DFT results

[r²SCAN] ordered RbCd0.5Zn0.5Bi in P-6m2, no. 187, in the unit cell of Rb2CdZnSb2: mean distance to the nearest neighbour = 3.103 Å, mean distance from the Bi site to its 3 nearest neighbours = 2.724 Å
[r²SCAN] ZrGe2O6 in P-31m, +2.25% shear strain between [11-20] and [0001]: mean distance to the nearest neighbour = 1.908 Å, shortest distance from Zr to its first shell of neighbours = 2.100 Å, longest distance from Zr to its first shell of neighbours = 2.141 Å